First-principles data

* inverse spinel MgGa2O4 [Imma]: r2SCAN average Bader charge of Mg 1.75 e, average Bader charge of Ga 1.96 e, average Bader charge of O -1.42 e
* triclinic KH2C10O8S4 [P-1]: r2SCAN real relative permittivity (n² − k²) at 633 nm 4.8, imaginary part of the dielectric function at 633 nm 0.60
* rhombohedral Ba2PCl [R-3m]: r2SCAN+rVV10 zz component of the Cl electric-field-gradient tensor in its principal axis system -1.39 ×10²¹ V/m², asymmetry parameter of the electric field gradient at Cl 0.00, modulus of the chlorine nuclear quadrupole coupling e²Qq/h 2.74 MHz, highest-frequency Cl NQR line 1.37 MHz
* trigonal NaAsTeO6 [P-31c]: r2SCAN formation energy per atom -1.38 eV/atom
* orthorhombic Zr3MnIr2 [Cmmm]: r2SCAN calculated Eg (with SOC) 0.00 eV
* monoclinic Na3AgPu2S6 [C2/m]: r2SCAN shifted to the HSE06 gap b-axis refractive index at 589 nm 2.14, index of refraction at 589 nm for light polarized 35° from the c-axis 2.39, refractive index at 589 nm in a direction 16° from the a axis 2.81
* Sr2Sb2O2S3 [C2/m]: r2SCAN shifted to the HSE06 gap index of refraction at 589 nm for light polarized 3° from the c-axis 2.24, 589 nm index of refraction with vibration direction approximately normal to (100) 3.69, b-axis refractive index at 589 nm 4.01
* orthorhombic Y2Co5Ni5 [Pmmm]: r2SCAN avg. Bader vol. (Y) 14.1 Å³, avg. Bader vol. (Co) 13.6 Å³, avg. Bader vol. (Ni) 13.5 Å³
* monoclinic KReF5 [C2/c]: r2SCAN occupation n_3p per K atom 6.0, occupied K 3p band centre relative to the VBM -12.46 eV, occupation n_5d per Re atom 4.3, occupied Re 5d band centre relative to the VBM -3.77 eV, occupation n_2p per F atom 5.6, occupied F 2p band centre relative to the VBM -5.36 eV
* tetragonal CuAmOSe [P4/nmm]: HSE06 calculated Eg 0.99 eV
* monoclinic Sr2Ca3Si4 [P2_1/c]: r2SCAN saturation magnetization 0.032 T, spin polarization ratio at the Fermi level -38 %
* cubic Ga3AlP4 [P-43m]: r2SCAN E(VB) − E(VB−1) 0.00 eV